* α-cristobalite SiO2(101) with 4.9 Si-H per nm², reaction Si-H* + Hf(NEtMe)4 → Si-Hf(NEtMe)3* + HNEtMe (Hf(NEtMe)4 = tetrakis(ethylmethylamido)hafnium), 1.63 nm² cell, gas at 10 Pa: transition-state theory on rev-vdW-DF2//r2SCAN+rVV10 (remark: this method missed its lab check on sticking probabilities; with estimated vibrations) log10 of the net turnover frequency in s⁻¹ at 150 °C, neglecting competing reactions -14.0, log10 of the net turnover frequency in s⁻¹ at 250 °C, neglecting competing reactions -12.5, log10 of the net turnover frequency in s⁻¹ at 350 °C, neglecting competing reactions -11.5, log10 of the net turnover frequency in s⁻¹ at 450 °C, neglecting competing reactions -10.7
* amorphous HfO2 with 6.7 OH per 100 Å² of surface, reaction OH* + OctSH → C8H17S* + H2O (OctSH = 1-octanethiol), in-plane cell area 2.39 nm², pressure of the gas 10 Pa: transition-state theory on ωB97M-V//r2SCAN+rVV10 (remark: r2SCAN+rVV10 missed its lab check on sticking probabilities; a lower path may exist; one patch of a glass that a learned potential made) log10 of the net turnover frequency in s⁻¹ at 150 °C, neglecting competing reactions 1.1, log10 of the net turnover frequency in s⁻¹ at 250 °C, neglecting competing reactions 3.4, log10 of the net turnover frequency in s⁻¹ at 350 °C, neglecting competing reactions 3.1, log10 of the net turnover frequency in s⁻¹ at 450 °C, neglecting competing reactions 2.7
* clean W(110) surface, reaction [C6H6N]* + HfCp2Cl2 → Cl* + [C6H6N]Hf(C5H5)2Cl* (HfCp2Cl2 = dichlorobis(cyclopentadienyl)hafnium) at a full inhibitor layer of aniline (bound by aniline → C6H6N* + ½ H2; 2.7 per nm²), less one molecule per cell,, in-plane cell area 1.48 nm², pressure of the gas 10 Pa: transition-state theory on r2SCAN+rVV10 (remark: not checked against measurements; from a constrained structure, not a true saddle; the product can fall back, so it assumes a further step that takes 1 s; with estimated vibrations) log10 of the net turnover frequency in s⁻¹ at 150 °C, neglecting competing reactions -7.7, log10 of the net turnover frequency in s⁻¹ at 250 °C, neglecting competing reactions -4.4, log10 of the net turnover frequency in s⁻¹ at 350 °C, neglecting competing reactions -5.6
* clean Ru(0001) surface, reaction NiCp2 → Ni(C5H5)* + C5H5* (NiCp2 = bis(cyclopentadienyl)nickel) at a full inhibitor layer of (dimethylamino)trimethylsilane (bound by SiMe3(NMe2) → SiC5H14N* + ½ H2; 1.9 per nm²), in-plane cell area 1.57 nm², pressure of the gas 10 Pa: transition-state theory on optB88-vdW//r2SCAN+rVV10 (remark: not checked against measurements; from a constrained structure, not a true saddle; the inhibitors move aside, over an unknown barrier; the top may be a constrained point on the way into the layer; with estimated vibrations) log10 of the net turnover frequency in s⁻¹ at 150 °C, neglecting competing reactions -3.5, log10 of the net turnover frequency in s⁻¹ at 250 °C, neglecting competing reactions -3.0, log10 of the net turnover frequency in s⁻¹ at 350 °C, neglecting competing reactions -2.6
* pristine (100) surface of TiN, reaction InMe3 → C3H8In* + H* (by C-H scission, on the surface's metal atoms; InMe3 = trimethylindium) at a full inhibitor layer of butanethiol (bound by BuSH → C4H9S* + ½ H2; 5.6 per nm²), less one molecule per cell,, in-plane cell area 1.78 nm², pressure of the gas 10 Pa: transition-state theory on r2SCAN+rVV10 (remark: not checked against measurements; from a constrained structure, not a true saddle; its electronic state is in doubt; the final products' energy is unknown; the reference layer relaxed to a lower form; with estimated vibrations) log10 of the net turnover frequency in s⁻¹ at 150 °C, neglecting competing reactions -25.3, log10 of the net turnover frequency in s⁻¹ at 250 °C, neglecting competing reactions -20.8, log10 of the net turnover frequency in s⁻¹ at 350 °C, neglecting competing reactions -17.7